Relaxed structures from a DFT study of an N vacancy near the interface of Si3N4 on GaN(1-100)

They can include metastable forms and reference structures, such as a clean host or a free molecule. Learned potentials proposed many of the starting structures, and made any amorphous part.

A periodic cell (Ga80H18N149Si50, net moment 1 μB), relaxed in r2SCAN:
297
Lattice="12.7344 0 0 0 10.3688 0 -0.7444 -0.0573 24.4299" pbc="T T T"
H 7.71 9.896 -0.001
Ga 4.67 2.398 0.451
Ga 7.765 2.542 0.498
N 4.564 4.454 0.524
Ga 10.929 2.428 0.551
N 1.4 9.604 0.623
Ga 1.441 2.522 0.666
N 1.286 4.567 0.7
N 7.691 4.566 0.683
N 10.829 9.667 0.704
N 10.829 4.447 0.771
Ga 1.263 7.682 0.917
Ga 4.546 7.722 0.932
Ga 7.711 7.677 0.944
Ga 10.821 7.705 0.933
N 4.711 9.66 0.868
N 7.757 9.622 0.981
Ga 12.52 10.327 1.531
N 3.076 1.917 1.594
N 9.329 1.927 1.572
N 12.53 1.911 1.58
N 6.226 1.959 1.599
Ga 2.947 5.12 1.576
Ga 3.013 10.324 1.643
Ga 6.11 5.103 1.681
Ga 9.268 5.112 1.744
Ga 12.438 5.132 1.709
N 2.903 7.071 1.75
Ga 9.341 10.357 1.747
Ga 6.205 0.022 1.797
N 6.101 7.039 1.832
N 9.27 7.051 1.882
N 12.403 7.09 1.854
Ga 3.014 2.546 3.444
Ga 12.514 2.531 3.45
N 2.967 4.5 3.44
N 12.517 9.707 3.431
Ga 9.332 2.54 3.461
Ga 6.17 2.553 3.465
N 6.126 4.493 3.509
N 12.488 4.482 3.526
N 2.966 9.687 3.477
N 9.299 4.48 3.556
Ga 2.931 7.723 3.568
Ga 6.126 7.733 3.616
Ga 9.302 7.735 3.649
Ga 12.469 7.751 3.625
N 6.159 9.694 3.592
N 9.347 9.696 3.563
N 1.395 1.922 4.376
N 4.58 1.918 4.415
N 7.751 1.918 4.422
N 10.93 1.915 4.407
Ga 1.369 5.131 4.408
Ga 4.533 5.143 4.427
Ga 1.368 10.339 4.386
Ga 4.544 10.336 4.443
Ga 10.954 10.335 4.431
Ga 7.711 5.14 4.466
Ga 10.904 5.132 4.467
N 1.348 7.089 4.483
N 4.518 7.095 4.492
N 7.704 7.09 4.532
N 10.894 7.086 4.538
Ga 7.754 10.339 4.476
Ga 1.386 2.553 6.239
N 1.373 9.695 6.232
Ga 10.932 2.547 6.267
Ga 4.569 2.563 6.263
Ga 7.746 2.558 6.276
N 1.382 4.505 6.257
N 4.552 4.514 6.27
N 7.721 4.505 6.296
N 10.91 4.496 6.302
Ga 1.362 7.736 6.304
Ga 4.539 7.745 6.316
Ga 7.717 7.741 6.344
Ga 10.903 7.732 6.348
N 4.542 9.7 6.272
N 7.749 9.694 6.29
N 10.949 9.69 6.27
N -0.197 1.913 7.191
N 2.972 1.928 7.188
N 6.152 1.934 7.213
N 9.343 1.917 7.2
Ga -0.214 5.131 7.196
Ga 9.31 5.136 7.227
Ga 2.966 5.15 7.204
Ga 6.135 5.154 7.223
N 2.949 7.103 7.222
N 6.122 7.108 7.246
N 9.303 7.089 7.249
N 12.509 7.086 7.221
Ga -0.196 10.328 7.191
Ga 2.948 10.342 7.178
Ga 6.146 10.349 7.167
Ga 9.351 10.332 7.177
Ga 2.985 2.582 9.034
N -0.205 4.485 9.032
Ga -0.239 7.724 9.043
Ga 2.956 7.755 9.044
N -0.18 9.68 9.028
N 2.962 9.71 9.011
N 6.153 9.723 8.978
N 9.346 9.678 8.987
Ga -0.188 2.534 9.051
Ga 6.164 2.591 9.068
Ga 9.347 2.551 9.053
N 2.99 4.53 9.05
N 6.147 4.534 9.062
N 9.295 4.498 9.066
Ga 9.286 7.725 9.078
Ga 6.133 7.768 9.075
Ga 4.568 0.033 9.871
Ga 7.758 -0.017 9.875
Ga 10.915 5.096 9.944
N 10.893 7.048 9.937
N 1.356 7.092 9.944
Ga 10.937 10.29 9.91
N 1.422 1.909 9.992
N 7.763 1.946 10
N 10.951 1.876 9.97
N 4.557 1.992 10.01
Ga 1.385 5.133 9.958
Ga 4.58 5.176 10.016
Ga 7.711 5.156 10.042
N 4.535 7.128 9.984
N 7.695 7.107 10.039
Ga 1.4 10.324 9.993
N 7.764 9.69 11.643
N 4.62 9.782 11.643
N 10.91 4.406 11.748
Ga 1.306 7.74 11.747
N 10.951 9.592 11.691
Ga 1.468 2.528 11.835
Ga 10.982 2.463 11.825
N 1.418 4.473 11.78
Ga 10.838 7.651 11.758
Ga 4.495 7.825 11.784
Ga 7.806 2.603 11.861
Ga 4.573 2.677 11.872
N 4.617 4.624 11.884
N 7.667 4.556 11.905
Ga 7.655 7.767 11.895
N 1.439 9.696 11.854
Ga 6.23 0.056 12.545
N 6.181 1.977 12.65
N -0.293 6.972 12.627
Ga 9.365 10.156 12.624
N -0.088 1.854 12.748
Ga -0.225 4.973 12.695
N 2.862 7.107 12.708
Ga 3.144 -0.029 12.767
N 9.39 1.746 12.792
Ga 9.342 4.974 12.78
Ga 2.951 5.173 12.767
N 9.277 6.957 12.768
Ga -0.222 10.251 12.751
N 6.009 7.378 12.939
N 3.046 1.934 12.98
Ga 6.131 5.308 13.044
H 6.171 2.153 13.657
N 3.852 9.178 14.147
H 11.963 9.904 14.137
Si 2.68 7.993 14.231
N 8.968 9.224 14.218
N -0.278 4.052 14.331
Si -0.285 7.445 14.29
N 9.315 3.905 14.364
N 3.182 4.354 14.42
Si 9.289 7.567 14.444
Si 5.463 8.568 14.364
N 6.374 9.988 14.375
Si 9.588 2.213 14.51
Si -0.09 2.39 14.454
N 1.07 8.478 14.608
Si 2.929 2.666 14.652
N 6.037 5.01 14.995
N 10.896 7.545 14.953
N 11.176 1.8 15.126
Si 7.878 10.069 15.192
N 1.416 2.146 15.39
N 0.305 6.314 15.408
Si 4.494 4.431 15.528
N 8.438 6.351 15.501
H 11.18 0.887 15.567
N 8.577 1.262 15.63
N 2.883 7.166 15.7
N 4.289 2.663 15.818
Si 9.206 4.715 15.845
Si -0.316 4.839 15.823
N 5.585 7.588 15.763
H 10.954 7.348 15.946
Si 6.775 6.321 16.043
Si 1.28 7.474 16.096
H 7.352 3.554 16.395
N 10.816 4.892 16.479
N 7.689 9.086 16.562
Si 4.203 7.126 16.699
H 6.716 8.833 16.703
N 2.248 0.134 16.906
N 8.258 3.604 16.863
H 1.686 4.837 16.993
N 4.28 5.379 16.989
Si 1.632 1.782 17.142
N 0.743 4.499 17.161
Si 8.639 1.931 17.297
Si 4.448 2.252 17.488
N 0.788 8.063 17.564
H 9.91 9.811 17.58
N 6.613 6.27 17.917
Si 1.051 9.758 17.856
N 12.058 10.012 17.938
N 4.798 0.606 18.036
Si 8.539 9.507 17.959
Si 10.891 5.436 18.067
N 3.847 8.11 18.088
Si 3.441 9.856 18.112
N 10.12 2.172 18.241
N 2.869 2.53 18.153
N 7.748 0.707 18.331
N 0.247 2.054 18.27
N 5.647 3.296 18.265
Si 5.379 5.088 18.263
N 10.89 7.124 18.251
Si 12.069 8.283 18.45
Si 11.505 1.103 18.71
Si 0.444 3.766 18.678
H 2.318 6.224 18.818
N 9.377 5.191 18.92
Si 6.214 0.275 19.046
N 8.469 8.117 18.974
N 11.669 4.351 19.157
Si 6.878 7.521 19.271
N 2.092 9.861 19.252
Si 10.087 3.592 19.355
Si 9.556 6.883 19.375
Si 3.397 7.009 19.406
N 6.045 9.003 19.402
N 4.718 5.824 19.715
Si 5.872 2.746 19.937
Si 2.779 2.893 19.873
N 1.618 4.21 19.9
H 7.691 4.274 20.012
N -0.192 8.421 20.07
H 5.339 8.927 20.13
N 10.964 0.521 20.352
N 5.994 1.131 20.543
N 4.361 3.235 20.519
Si 1.447 8.938 20.518
N 7.224 3.566 20.576
N 2.78 7.82 20.815
H 12.013 3.383 20.913
N 2.036 1.855 20.989
N 9.977 6.894 20.999
N 6.873 7.204 20.988
Si 4.693 4.788 21.113
H 10.679 6.18 21.212
Si 11.822 9.572 21.162
H 2.565 1.043 21.269
H 6.946 6.239 21.27
Si 10.415 1.824 21.533
Si 1.711 4.982 21.468
N 11.958 2.596 21.551
N 0.662 9.824 21.793
N 3.305 5.16 21.921
Si 8.129 2.99 21.983
Si 0.847 2.327 22.137
Si 5.841 0.956 22.324
N 1.138 6.396 22.368
Si 9.767 7.824 22.385
Si 6.917 8.23 22.444
H 11.547 3.923 22.467
Si 2.588 7.455 22.515
N 10.955 9.067 22.528
N 1.137 3.916 22.635
N 5.584 4.823 22.634
N 8.487 9.021 22.647
N 5.693 9.533 22.682
N 8.489 4.49 22.851
N 11.433 4.868 22.87
N 7.07 2.002 23
N 2.632 9.168 23.122
N 10.159 1.316 23.245
N 4.381 1.217 23.314
Si 0.301 5.204 23.435
Si 4.085 5.281 23.433
Si 9.817 10.02 23.401
Si 1.162 10.087 23.385
Si 7.011 5.261 23.484
Si 4.142 9.887 23.544
N 0.936 1.395 23.552
Si 9.943 5.139 23.596
N 6.901 6.967 23.63
N 9.855 6.806 23.73
N 3.748 6.919 23.664
H -0.006 6.805 24.098

A periodic cell (Ga80H18N149Si50, charge +3), relaxed in r2SCAN:
297
Lattice="12.7344 0 0 0 10.3688 0 -0.7444 -0.0573 24.4299" pbc="T T T"
H 7.731 9.893 0.003
Ga 4.691 2.392 0.47
Ga 7.792 2.526 0.503
N 4.572 4.447 0.523
Ga 10.946 2.416 0.597
N 1.413 9.608 0.609
Ga 1.449 2.519 0.681
N 1.296 4.563 0.673
N 7.7 4.551 0.666
N 10.843 9.64 0.73
N 10.842 4.433 0.763
Ga 1.269 7.689 0.928
Ga 4.565 7.716 0.925
N 4.734 9.656 0.859
Ga 7.72 7.666 0.958
Ga 10.822 7.687 0.96
N 7.774 9.608 0.981
N 3.088 1.909 1.585
N 6.248 1.948 1.592
N 9.342 1.911 1.58
N 12.55 1.9 1.59
Ga 2.952 5.114 1.584
Ga 12.533 10.318 1.555
Ga 6.125 5.09 1.688
Ga 12.451 5.118 1.719
N 2.913 7.067 1.724
Ga 3.037 10.319 1.656
Ga 6.226 0.011 1.808
Ga 9.275 5.094 1.754
N 6.108 7.026 1.822
N 12.419 7.078 1.848
Ga 9.35 10.342 1.768
N 9.272 7.031 1.888
N 2.971 4.49 3.432
N 12.529 9.693 3.434
Ga 3.023 2.536 3.45
Ga 6.182 2.539 3.471
Ga 9.34 2.525 3.478
Ga 12.526 2.519 3.469
N 6.135 4.479 3.505
N 12.497 4.469 3.524
N 2.976 9.673 3.473
N 9.306 4.463 3.556
Ga 2.941 7.712 3.565
Ga 6.133 7.719 3.618
Ga 12.478 7.737 3.632
N 6.168 9.679 3.592
N 9.355 9.679 3.571
Ga 9.307 7.72 3.661
N 1.408 1.909 4.377
N 4.589 1.905 4.41
N 7.758 1.901 4.425
N 10.94 1.899 4.41
Ga 1.377 5.12 4.413
Ga 4.54 5.129 4.427
Ga 1.379 10.326 4.392
Ga 4.555 10.323 4.447
Ga 10.963 10.321 4.439
Ga 7.718 5.126 4.471
Ga 10.911 5.118 4.471
N 1.358 7.076 4.475
N 4.524 7.081 4.482
N 7.708 7.074 4.531
N 10.903 7.071 4.534
Ga 7.761 10.324 4.484
Ga 1.392 2.541 6.243
N 1.377 9.681 6.232
Ga 4.574 2.55 6.262
Ga 7.75 2.544 6.279
Ga 10.937 2.534 6.271
N 1.384 4.493 6.258
N 4.555 4.5 6.266
N 7.724 4.49 6.297
N 10.914 4.483 6.303
Ga 1.367 7.723 6.3
Ga 4.542 7.731 6.311
Ga 7.72 7.727 6.344
Ga 10.908 7.719 6.346
N 4.546 9.686 6.271
N 7.753 9.679 6.295
N 10.955 9.675 6.273
N -0.192 1.901 7.194
N 2.978 1.916 7.188
N 6.156 1.92 7.214
N 9.347 1.903 7.203
Ga -0.212 5.119 7.195
Ga 2.97 5.138 7.198
Ga 6.138 5.14 7.218
Ga 9.314 5.123 7.224
N -0.221 7.074 7.218
N 2.953 7.09 7.217
N 6.125 7.093 7.243
N 9.307 7.075 7.247
Ga -0.19 10.317 7.189
Ga 2.953 10.331 7.173
Ga 6.149 10.335 7.165
Ga 9.356 10.319 7.174
Ga -0.187 2.528 9.045
Ga 9.346 2.541 9.047
Ga 2.986 2.573 9.027
N -0.21 4.478 9.04
N 2.989 4.52 9.05
Ga -0.239 7.717 9.034
Ga 2.954 7.746 9.031
N -0.179 9.671 9.031
N 2.961 9.7 9.01
N 6.154 9.71 8.983
N 9.349 9.668 8.99
Ga 6.162 2.579 9.06
N 6.148 4.521 9.063
N 9.294 4.488 9.07
Ga 9.288 7.715 9.068
Ga 6.131 7.756 9.064
Ga 4.565 0.025 9.858
Ga 1.385 5.128 9.947
Ga 10.91 5.09 9.941
N 10.892 7.042 9.94
N 1.355 7.086 9.941
Ga 7.76 10.341 9.86
Ga 10.94 10.287 9.898
N 1.422 1.906 9.994
N 7.762 1.933 10.003
N 10.95 1.872 9.975
N 4.556 1.981 10.011
Ga 7.71 5.144 10.03
Ga 4.578 5.166 10.003
N 4.534 7.116 9.977
N 7.696 7.095 10.04
Ga 1.402 10.322 9.981
N 7.765 9.681 11.645
N 4.613 9.772 11.639
Ga 1.306 7.747 11.726
Ga 10.835 7.658 11.741
N 10.948 9.597 11.696
Ga 1.464 2.535 11.823
Ga 10.985 2.469 11.812
Ga 7.788 2.597 11.844
N 10.896 4.411 11.768
N 1.413 4.481 11.783
Ga 4.485 7.816 11.758
Ga 4.568 2.672 11.857
N 7.661 4.547 11.914
N 4.613 4.62 11.884
Ga 7.644 7.754 11.87
N 1.437 9.7 11.855
Ga 6.218 0.056 12.507
N -0.305 6.993 12.636
Ga 9.364 10.175 12.591
N 6.173 1.968 12.654
Ga -0.226 4.991 12.678
N 2.854 7.116 12.709
Ga -0.219 10.271 12.734
Ga 3.139 -0.027 12.754
N 9.384 1.757 12.807
N -0.093 1.871 12.755
Ga 9.326 4.957 12.78
Ga 2.95 5.175 12.757
N 9.276 6.946 12.789
N 6.001 7.365 12.936
N 3.041 1.933 12.978
Ga 6.122 5.288 13.026
H 6.162 2.152 13.659
H 11.975 9.942 14.132
Si 2.678 8.004 14.219
N 3.864 9.179 14.154
N 8.94 9.228 14.211
N -0.283 4.077 14.33
Si -0.289 7.525 14.268
Si 5.458 8.52 14.326
N 6.398 9.938 14.335
Si -0.091 2.409 14.449
N 9.268 3.896 14.428
N 3.182 4.361 14.419
Si 9.275 7.556 14.432
Si 9.592 2.212 14.505
Si 2.933 2.67 14.632
N 1.078 8.519 14.621
N 6.045 5.002 14.998
N 10.884 7.711 14.955
N 11.172 1.831 15.151
Si 7.853 10.07 15.201
N 1.414 2.169 15.391
N 0.232 6.386 15.413
Si 4.498 4.423 15.517
N 8.434 6.366 15.527
H 11.196 0.907 15.571
N 8.559 1.263 15.631
N 2.859 7.147 15.683
N 4.302 2.657 15.798
Si 9.237 4.789 15.836
Si -0.305 4.875 15.798
N 5.577 7.583 15.761
Si 6.743 6.303 16.029
H 10.944 7.786 15.967
Si 1.271 7.506 16.09
N 10.828 4.969 16.486
N 7.679 9.081 16.559
Si 4.182 7.119 16.682
H 6.717 8.766 16.668
N 2.282 0.15 16.898
H 1.687 4.856 16.993
N 4.264 5.377 16.986
Si 1.656 1.796 17.119
N 8.556 3.576 17.199
N 0.727 4.561 17.156
Si 8.649 1.747 17.306
Si 4.472 2.261 17.462
H 7.654 3.913 17.544
N 0.825 8.077 17.58
H 9.902 9.794 17.581
N 6.611 6.247 17.917
Si 1.101 9.773 17.854
N 4.824 0.62 18.023
Si 8.528 9.469 17.96
N 12.114 10.026 17.977
N 2.888 2.558 18.123
Si 10.981 5.621 18.052
N 3.852 8.112 18.07
Si 3.478 9.867 18.101
N 10.153 2.016 18.228
N 5.693 3.315 18.238
N 7.746 0.657 18.348
N 0.271 2.067 18.269
Si 5.351 5.099 18.265
N 10.894 7.272 18.257
Si 9.906 3.695 18.518
Si 12.137 8.335 18.497
Si 0.392 3.779 18.635
Si 11.577 1.088 18.767
N 9.38 5.344 18.81
H 2.325 6.237 18.841
N 11.545 4.291 19.014
N 8.432 8.139 19.005
Si 6.197 0.26 19.064
Si 6.85 7.508 19.287
N 2.137 9.884 19.253
Si 3.411 7.035 19.408
Si 9.557 6.954 19.384
N 6 8.989 19.411
N 4.72 5.843 19.734
Si 2.766 2.924 19.826
Si 5.901 2.753 19.921
N 1.567 4.235 19.863
H 7.68 4.37 20.116
N -0.132 8.407 20.112
H 5.348 8.925 20.19
N 11.017 0.51 20.409
N 6.015 1.143 20.537
N 4.364 3.242 20.456
N 7.282 3.537 20.541
Si 1.499 8.978 20.535
H 11.915 3.33 20.767
N 2.815 7.835 20.826
N 2.06 1.893 20.984
N 9.987 6.898 20.996
N 6.888 7.204 21.001
Si 4.674 4.769 21.114
H 10.652 6.148 21.206
Si 11.865 9.537 21.214
H 6.703 6.266 21.314
H 2.692 1.202 21.372
Si 1.68 5.011 21.429
N 11.941 2.589 21.468
Si 10.407 1.76 21.626
N 0.698 9.855 21.804
N 3.268 5.035 21.946
Si 8.182 2.981 21.962
Si 0.833 2.327 22.105
Si 5.879 0.962 22.328
H 11.527 4.018 22.367
N 1.189 6.41 22.38
Si 9.774 7.808 22.395
Si 2.612 7.512 22.532
Si 6.942 8.244 22.451
N 1.021 3.947 22.556
N 5.583 4.835 22.612
N 8.514 9.02 22.644
N 10.988 9.024 22.56
N 5.721 9.541 22.679
N 8.497 4.483 22.829
N 11.411 4.921 22.828
N 7.13 1.991 22.978
N 2.66 9.201 23.117
N 4.411 1.235 23.299
N 10.207 1.273 23.294
Si 4.08 5.26 23.444
Si 9.85 9.985 23.447
Si 1.186 10.117 23.404
N 0.94 1.431 23.533
Si 0.273 5.25 23.453
Si 7.024 5.24 23.478
Si 9.931 5.125 23.603
N 3.765 6.91 23.636
N 6.921 6.958 23.624
Si 4.179 9.907 23.551
N 9.818 6.794 23.745
H -0.055 6.77 24.107

A periodic cell (Ga80H18N149Si50, charge +3), relaxed in r2SCAN:
297
Lattice="12.7344 0 0 0 10.3688 0 -0.7444 -0.0573 24.4299" pbc="T T T"
H 7.681 9.95 0.008
Ga 4.634 2.387 0.484
Ga 10.903 2.491 0.499
N 4.576 4.438 0.537
Ga 7.717 2.597 0.585
N 1.387 9.604 0.614
N 10.809 9.772 0.625
Ga 1.435 2.523 0.675
N 10.803 4.497 0.736
N 1.277 4.573 0.686
N 7.667 4.663 0.731
Ga 1.253 7.69 0.911
Ga 4.548 7.726 0.915
Ga 10.812 7.786 0.912
N 4.71 9.675 0.874
Ga 7.686 7.781 1.028
N 7.742 9.704 0.995
N 12.499 1.942 1.53
N 9.318 1.988 1.542
Ga 12.504 10.358 1.512
N 3.056 1.921 1.613
N 6.19 1.989 1.624
Ga 2.931 5.127 1.587
Ga 9.343 0.047 1.737
Ga 6.087 5.147 1.744
Ga 12.425 5.162 1.697
N 2.901 7.078 1.719
Ga 2.999 10.329 1.66
Ga 6.184 0.054 1.832
Ga 9.278 5.178 1.771
N 12.386 7.124 1.825
N 6.083 7.078 1.858
N 9.274 7.119 1.873
Ga 12.498 2.552 3.432
N 2.958 4.512 3.437
N 12.503 9.73 3.403
Ga 2.999 2.558 3.463
Ga 6.148 2.574 3.501
Ga 9.327 2.575 3.466
N 6.113 4.511 3.539
N 12.475 4.503 3.503
N 2.957 9.691 3.479
N 9.344 9.733 3.544
N 9.295 4.513 3.556
Ga 2.924 7.731 3.561
Ga 6.107 7.758 3.649
Ga 12.462 7.773 3.611
N 6.149 9.715 3.609
Ga 9.304 7.772 3.659
N 1.373 1.933 4.362
N 4.562 1.927 4.428
N 7.747 1.939 4.415
N 10.922 1.936 4.391
Ga 1.355 5.143 4.404
Ga 4.514 5.155 4.449
Ga 1.353 10.349 4.38
Ga 10.95 10.357 4.425
Ga 7.753 -0.008 4.48
Ga 7.707 5.163 4.482
Ga 10.903 5.154 4.471
N 1.336 7.1 4.463
N 4.5 7.105 4.497
N 7.703 7.112 4.528
N 10.893 7.107 4.528
Ga 4.529 10.346 4.459
Ga 1.373 2.558 6.234
N 1.372 4.51 6.248
N 1.363 9.699 6.223
Ga 4.558 2.567 6.277
Ga 7.742 2.566 6.279
Ga 10.928 2.556 6.262
N 4.542 4.516 6.28
N 7.718 4.512 6.3
N 10.906 4.504 6.297
Ga 1.354 7.74 6.293
Ga 4.526 7.749 6.324
Ga 7.715 7.75 6.346
Ga 10.902 7.742 6.343
N 4.535 9.702 6.28
N 7.748 9.703 6.289
N 10.945 9.699 6.26
N -0.207 1.915 7.187
N 2.958 1.928 7.186
N 6.149 1.934 7.213
N 9.339 1.92 7.197
Ga -0.22 5.135 7.193
Ga 9.309 5.139 7.226
Ga 2.953 5.15 7.204
Ga 6.13 5.155 7.223
N 2.936 7.102 7.219
N 6.118 7.108 7.242
N 9.302 7.091 7.244
N 12.504 7.089 7.215
Ga -0.201 10.332 7.186
Ga 2.938 10.344 7.175
Ga 6.142 10.349 7.168
Ga 9.35 10.337 7.172
Ga -0.192 2.533 9.041
Ga 9.345 2.546 9.047
Ga 2.978 2.577 9.028
N -0.21 4.483 9.031
Ga -0.242 7.723 9.034
Ga 2.946 7.75 9.036
N -0.182 9.678 9.028
N 2.958 9.704 9.01
N 6.154 9.714 8.984
N 9.348 9.673 8.986
Ga 6.161 2.582 9.063
N 2.982 4.524 9.051
N 6.145 4.524 9.062
N 9.295 4.492 9.067
Ga 9.287 7.72 9.067
Ga 6.129 7.76 9.066
Ga 4.563 0.023 9.862
Ga 10.914 5.09 9.939
N 10.89 7.043 9.937
N 1.349 7.087 9.945
Ga 7.762 10.34 9.863
Ga 10.938 10.288 9.901
N 1.416 1.905 9.989
N 7.761 1.931 10.004
N 10.948 1.872 9.971
N 4.553 1.979 10.007
Ga 1.379 5.129 9.953
Ga 7.71 5.14 10.029
Ga 4.575 5.163 10.003
N 4.531 7.115 9.974
N 7.695 7.091 10.034
Ga 1.399 10.323 9.982
N 7.771 9.665 11.648
N 4.621 9.761 11.644
Ga 10.838 7.648 11.742
Ga 1.306 7.737 11.734
N 10.951 9.588 11.698
Ga 1.467 2.53 11.819
Ga 10.987 2.461 11.813
N 10.912 4.403 11.756
N 1.414 4.476 11.785
Ga 4.487 7.804 11.759
Ga 7.798 2.584 11.852
Ga 4.571 2.661 11.856
N 7.666 4.535 11.904
N 4.617 4.609 11.88
Ga 7.649 7.735 11.866
N 1.444 9.69 11.855
Ga 6.228 0.043 12.509
N -0.309 6.982 12.642
Ga 9.367 10.159 12.596
N -0.086 1.867 12.747
N 6.177 1.952 12.658
Ga -0.224 4.974 12.699
N 2.859 7.107 12.71
Ga -0.211 10.271 12.725
N 9.391 1.73 12.803
Ga 9.34 4.934 12.772
Ga 2.954 5.163 12.757
N 9.285 6.926 12.785
Ga 3.146 10.324 12.759
N 6.009 7.346 12.93
N 3.046 1.916 12.966
Ga 6.131 5.265 13.024
H 6.163 2.145 13.662
H 12.021 9.923 14.129
Si 2.688 7.98 14.232
N 3.886 9.152 14.166
N 8.91 9.179 14.218
Si -0.295 7.525 14.268
Si 5.479 8.476 14.327
N 6.45 9.887 14.331
N 9.318 3.882 14.378
N -0.265 4.065 14.351
N 3.185 4.336 14.411
Si 9.258 7.489 14.441
Si 9.611 2.195 14.509
Si -0.076 2.393 14.45
Si 2.935 2.646 14.621
N 1.086 8.476 14.636
N 10.87 7.792 14.944
N 6.051 4.968 14.987
N 11.194 1.796 15.132
Si 7.879 10.07 15.254
N 1.429 2.132 15.378
N 0.149 6.37 15.43
Si 4.502 4.394 15.506
N 8.446 6.32 15.516
H 11.215 0.882 15.569
N 8.618 1.225 15.659
N 2.854 7.088 15.678
N 4.306 2.622 15.778
Si -0.36 4.839 15.843
N 5.594 7.544 15.758
Si 9.206 4.669 15.866
H 10.924 7.978 15.943
Si 6.77 6.264 16.038
Si 1.26 7.44 16.094
H 7.345 3.499 16.437
N 10.79 4.836 16.528
N 7.682 9.087 16.607
Si 4.19 7.08 16.673
H 6.74 8.71 16.685
N 2.261 0.085 16.882
N 8.26 3.557 16.886
H 1.675 4.829 16.985
N 4.284 5.342 16.975
Si 1.659 1.735 17.106
N 0.721 4.529 17.173
Si 8.678 1.896 17.337
Si 4.464 2.208 17.437
N 0.818 7.998 17.586
H 9.921 9.753 17.623
Si 1.069 9.701 17.842
N 6.637 6.224 17.907
N 12.075 9.938 17.906
N 4.824 0.57 18.003
Si 8.549 9.46 18.011
N 2.893 2.496 18.123
Si 10.881 5.33 18.134
N 3.858 8.081 18.054
Si 3.461 9.826 18.081
N 0.287 2.011 18.231
N 5.665 3.261 18.207
Si 5.393 5.063 18.235
N 10.148 2.118 18.264
N 10.912 7.029 18.311
N 7.771 0.674 18.367
Si 12.098 8.2 18.477
Si 11.556 1.054 18.651
Si 0.467 3.725 18.664
H 2.325 6.204 18.84
Si 6.214 0.236 19.044
N 8.473 8.043 18.98
N 9.398 5.077 19.058
N 11.693 4.253 19.204
N 2.12 9.833 19.231
Si 6.873 7.477 19.29
Si 9.568 6.819 19.418
Si 3.414 7.007 19.387
N 6.038 8.964 19.409
Si 10.142 3.459 19.503
N 4.746 5.837 19.686
Si 2.822 2.867 19.838
Si 5.864 2.714 19.855
N 1.655 4.168 19.894
H 7.728 4.264 19.999
N -0.139 8.382 20.085
H 5.334 8.897 20.142
N 11.089 0.505 20.307
N 5.976 1.127 20.524
N 4.397 3.254 20.473
N 7.116 3.655 20.546
Si 1.502 8.929 20.52
N 2.841 7.811 20.818
H -0.496 3.387 20.914
N 2.207 1.823 21.032
N 9.988 6.91 21.032
N 6.869 7.21 21.027
Si 4.755 4.806 21.058
Si 11.887 9.551 21.152
H 10.696 6.209 21.27
H 7.236 6.316 21.329
Si 10.635 1.844 21.396
H 2.898 1.216 21.459
N -0.546 2.543 21.473
Si 1.773 4.958 21.461
N 0.714 9.814 21.794
N 3.383 5.068 21.937
Si 1.006 2.291 22.161
Si 7.279 3.528 22.238
Si 5.765 0.98 22.312
H 11.537 3.934 22.443
N 1.22 6.367 22.364
Si 9.771 7.888 22.38
Si 6.911 8.32 22.43
Si 2.647 7.449 22.521
N 10.955 9.136 22.498
N 1.17 3.914 22.641
N 5.736 4.751 22.62
N 8.485 9.086 22.6
N 5.677 9.586 22.67
N 11.425 4.871 22.832
N 8.38 4.674 22.875
N 10.067 1.448 23.038
N 6.916 2.094 23.044
N 2.645 9.116 23.156
N 4.301 1.227 23.293
Si 9.794 10.129 23.306
Si 0.312 5.212 23.436
Si 1.184 10.064 23.401
Si 4.113 5.218 23.461
N 1.019 1.379 23.573
Si 9.932 5.194 23.579
Si 7.012 5.494 23.63
N 3.83 6.874 23.638
Si 4.128 9.897 23.565
N 9.863 6.862 23.715
N 6.838 7.138 23.686
H -0.02 6.777 24.078
